Simulation summary

According to DFT-r2SCAN, a Ga atom (bonded to 5 O; to 4 O without the defect; 2.54 Å from the defect) at interstitial H (charge -1; as a hydroxyl; nearest metals Ga at 2.5 Å, Ga at 2.5 Å, Ga at 2.6 Å, Ga at 3.0 Å and Ga at 3.1 Å) in amorphous Ga-Zn oxide (Ga:Zn = 2:1) (remark: not checked against measurements; a learned potential made the glass; metals trap two of the electrons; includes a lasting rearrangement of the glass; without the cell's charged background, about 0.2 eV higher per unit of positive charge; with the core hole its sign may differ) has an initial-state contribution to the Ga 1s binding energy shift from the average over Ga atoms in the defect-free film of -0.59 eV and an initial-state ΔBE(Ga 1s) vs. the same atom without the defect of -0.38 eV. According to DFT-r2SCAN, a Ga atom (bonded to 4 O; 3.78 Å from the defect) at interstitial H (charge +1; as a hydroxyl; nearest metals Zn at 2.4 Å, Ga at 2.6 Å, In at 2.7 Å, Ga at 2.9 Å and Ga at 3.3 Å) in amorphous In-Ga-Zn-O (In:Ga:Zn = 1:4:1) (remark: not checked against measurements; a learned potential made the glass; without the cell's charged background, about 0.2 eV higher per unit of positive charge; with the core hole its sign may differ) has an initial-state contribution to the Ga 1s binding energy shift from the average over Ga atoms in the defect-free film of -0.12 eV and an initial-state ΔBE(Ga 1s) vs. the same atom without the defect of 0.00 eV. At the DFT-r2SCAN level, a Ga atom (bonded to 5 O and 1 H; to 5 O without the defect; 1.89 Å from the defect) at interstitial H (charge -1; as H on metal; nearest metals In at 1.8 Å, Ga at 1.9 Å, Zn at 2.5 Å, Zn at 3.2 Å and In at 3.3 Å) in amorphous In-Ga-Zn-O (In:Ga:Zn = 2:1:3) (remark: not checked against measurements; a learned potential made the glass; usually not the lowest form at this charge; includes a lasting rearrangement of the glass; without the cell's charged background, about 0.2 eV higher per unit of positive charge; with the core hole its sign may differ) shows an initial-state contribution to the Ga 1s binding energy shift from the average over Ga atoms in the defect-free film of -0.01 eV and an initial-state ΔBE(Ga 1s) vs. the same atom without the defect of -0.05 eV. According to DFT-r2SCAN, a Ga atom (bonded to 4 O; to 5 O without the defect; 3.70 Å from the defect) at interstitial H (charge -1; as a hydroxyl; nearest metals Ga at 2.3 Å, Zn at 2.5 Å, Zn at 2.8 Å, Ga at 2.9 Å and In at 2.9 Å) in amorphous In-Ga-Zn-O (In:Ga:Zn = 2:3:1) (remark: not checked against measurements; a learned potential made the glass; it may ionize in a larger cell; metals trap two of the electrons, and in HSE06 such forms are almost never as stable as charge +1; without the cell's charged background, about 0.2 eV higher per unit of positive charge; with the core hole its sign may differ) has an initial-state contribution to the Ga 1s binding energy shift from the average over Ga atoms in the defect-free film of -0.36 eV and an initial-state ΔBE(Ga 1s) vs. the same atom without the defect of -0.21 eV. According to DFT-r2SCAN, a Ga atom (bonded to 5 O; 2.12 Å from the defect) at an O vacancy (charge 0; the missing O was bonded to 1 Ga and 3 Zn; nearest metals Zn at 1.7 Å, Zn at 1.7 Å, Zn at 1.9 Å, Ga at 2.1 Å and Ga at 3.3 Å) in amorphous In-Ga-Zn-O (In:Ga:Zn = 1:3:6) (remark: not checked against measurements; a learned potential made the glass; with the core hole its sign may differ) has an initial-state contribution to the Ga 1s binding energy shift from the average over Ga atoms in the defect-free film of 0.11 eV and an initial-state ΔBE(Ga 1s) vs. the same atom without the defect of 0.04 eV. According to DFT-r2SCAN, a Ga atom (bonded to 5 O; to 4 O without the defect; 3.07 Å from the defect) at interstitial H (charge +1; as a hydroxyl; nearest metals Ga at 2.4 Å, Ga at 2.5 Å, Ga at 2.6 Å, Ga at 2.8 Å and Ga at 3.1 Å) in In-Ga-O in the amorphous phase (In:Ga at. ratio 1:5) (remark: not checked against measurements; a learned potential made the glass; includes a lasting rearrangement of the glass; without the cell's charged background, about 0.2 eV higher per unit of positive charge; with the core hole its sign may differ) has an initial-state contribution to the Ga 1s binding energy shift from the average over Ga atoms in the defect-free film of 0.21 eV and an initial-state ΔBE(Ga 1s) vs. the same atom without the defect of -0.07 eV. At the DFT-r2SCAN level, a Ga atom (bonded to 4 O; 3.20 Å from the defect) at an O vacancy (charge +2; the missing O was bonded to 3 Ga; nearest metals Ga at 1.9 Å, Ga at 2.2 Å, Ga at 2.9 Å, Ga at 3.0 Å and Ga at 3.2 Å) in amorphous Ga2O3 (remark: not checked against measurements; a learned potential made the glass; includes a lasting rearrangement of the glass; without the cell's charged background, about 0.2 eV higher per unit of positive charge; with the core hole its sign may differ) shows an initial-state contribution to the Ga 1s binding energy shift from the average over Ga atoms in the defect-free film of 0.17 eV and an initial-state ΔBE(Ga 1s) vs. the same atom without the defect of -0.03 eV. At the DFT-r2SCAN level, a Ga atom (bonded to 5 O; to 6 O without the defect; 2.77 Å from the defect) at interstitial H (charge +1; as a hydroxyl; nearest metals Ga at 2.4 Å, Ga at 2.8 Å, Ga at 2.8 Å, Zn at 2.8 Å and Ga at 2.9 Å) in amorphous In-Ga-Zn oxide (In:Ga:Zn = 1:2:1) (remark: not checked against measurements; a learned potential made the glass; includes a lasting rearrangement of the glass; without the cell's charged background, about 0.2 eV higher per unit of positive charge; with the core hole its sign may differ) shows an initial-state contribution to the Ga 1s binding energy shift from the average over Ga atoms in the defect-free film of -0.04 eV and an initial-state ΔBE(Ga 1s) vs. the same atom without the defect of 0.15 eV. According to DFT-r2SCAN, a Ga atom (bonded to 4 O; to 5 O without the defect; 3.74 Å from the defect) at an O vacancy holding two H (charge +2; as one H on metal and a hydroxyl; the missing O was bonded to 3 Ga; nearest metals Ga at 1.6 Å, Ga at 2.6 Å, Ga at 3.0 Å, Ga at 3.3 Å and Ga at 3.3 Å) in Ga-Zn-O in the amorphous phase (Ga:Zn at. ratio 5:1) (remark: not checked against measurements; a learned potential made the glass; without the cell's charged background, about 0.2 eV higher per unit of positive charge; with the core hole its sign may differ) has an initial-state contribution to the Ga 1s binding energy shift from the average over Ga atoms in the defect-free film of -0.16 eV and an initial-state ΔBE(Ga 1s) vs. the same atom without the defect of -0.15 eV. According to DFT-r2SCAN, a Ga atom (bonded to 5 O; 3.10 Å from the defect) at interstitial H (charge +1; as a hydroxyl; nearest metals Ga at 2.6 Å, Ga at 2.6 Å, Ga at 2.7 Å, Ga at 3.1 Å and In at 3.3 Å) in In-Ga-O in the amorphous phase (In:Ga at. ratio 1:2) (remark: not checked against measurements; a learned potential made the glass; includes a lasting rearrangement of the glass; without the cell's charged background, about 0.2 eV higher per unit of positive charge; with the core hole its sign may differ) has an initial-state contribution to the Ga 1s binding energy shift from the average over Ga atoms in the defect-free film of 0.20 eV and an initial-state ΔBE(Ga 1s) vs. the same atom without the defect of 0.17 eV. At the DFT-r2SCAN level, a Ga atom (neighbours O at 1.81, 1.83 and 1.86 Å; H at 1.64 Å; nearest metal Zn at 2.88 Å; 1.64 Å from the defect) at an O vacancy holding two H (charge +2; as one H on metal and a hydroxyl; the missing O was bonded to 1 Ga and 3 Zn; nearest metals Ga at 1.7 Å, Zn at 2.1 Å, Zn at 2.1 Å, Zn at 2.3 Å and Zn at 3.4 Å) in amorphous Ga-Zn oxide (Ga:Zn = 1:5) (remark: not checked against measurements; a learned potential made the glass; without the cell's charged background, about 0.2 eV higher per unit of positive charge; with the core hole its sign may differ) shows an initial-state contribution to the Ga 1s binding energy shift from the average over Ga atoms in the defect-free film of 0.32 eV and an initial-state ΔBE(Ga 1s) vs. the same atom without the defect of 0.88 eV. According to DFT-r2SCAN, a Ga atom (bonded to 4 O; 2.86 Å from the defect) at an O vacancy holding two H (charge 0; as two H on metals; the missing O was bonded to 2 Ga and 1 Zn; nearest metals Ga at 1.7 Å, Ga at 2.9 Å, Ga at 3.1 Å, Zn at 3.6 Å and Ga at 3.7 Å) in amorphous Ga-Zn oxide (Ga:Zn = 1:1) (remark: not checked against measurements; a learned potential made the glass; includes a lasting rearrangement of the glass; with the core hole its sign may differ) has an initial-state contribution to the Ga 1s binding energy shift from the average over Ga atoms in the defect-free film of 0.63 eV and an initial-state ΔBE(Ga 1s) vs. the same atom without the defect of 0.22 eV.